Within DD-PBE0 on HSE06 geometries, a pair made of oxygen-site nitrogen and fluorine in an interstitial position in bixbyite In2O3 (charge -1, spin 1/2, about C1 symmetry, nucleus: In with 5 O at 2.14 to 2.29 Å and 1 N at 2.18 Å, 2.18 Å from the atom with the most spin) (remark: a lower, rearranged state exists; the isotropic part lacks core polarization) is found to have a ¹¹⁵In isotropic hyperfine constant of -161 MHz and an anisotropic ¹¹⁵In hyperfine interaction constant b (A∥ = a + 2b) of -3.37 MHz.